First-principles data

## Cu$_{2}$CdSiSeS$_{3}$ (Pmn2$_{1}$), elements: metals
r2SCAN meta-GGA results
lowest antisite pair formation energy: 0.44 eV

## Rb$_{2}$InGe$_{4}$As$_{7}$ (Cm), no spin
r2SCAN meta-GGA results
volume per atom: 29 Å³/atom

## Ni$_{4}$GaGe (Pmc2$_{1}$)
r2SCAN meta-GGA results
shear modulus G: 69 GPa
elastic modulus (E): 186 GPa

## boron subarsenide (B$_{6}$As) (R-3m)
r2SCAN meta-GGA results
crystal density: 3.59 g/cc
formation energy ΔE$_{cp}$ relative to the most competing phases: -180 meV per atom
cohesive energy: 5.90 eV per atom
observed: density 3.59 g/cm³ (boron carbide type, rhombohedral, 300 K, pycnometric)

## TiRu$_{7}$O$_{16}$ (Immm)
r2SCAN meta-GGA results
incompressibility: 262 GPa

## polar lithium osmate
r2SCAN meta-GGA results
crystal density: 8.31 g/cc
formation energy ΔE$_{cp}$ relative to the most competing phases: -34 meV per atom
cohesive energy: 5.14 eV per atom

## NaAsF6 (R-3)
r2SCAN+rVV10 results
crystal density: 3.46 g/cc
formation energy ΔE$_{cp}$ relative to the most competing phases: -187 meV per atom
cohesive energy: 3.81 eV per atom

## Pt$_{5}$Cu$_{2}$ (C2/c), (201) surface
r2SCAN meta-GGA results
r²SCAN adsorption energy of C: 1.895 eV
CH$_{3}$ adsorption energy (r2SCAN): 0.24 eV
r²SCAN adsorption energy difference ΔE_C − ΔE_CH$_{3}$: 1.65 eV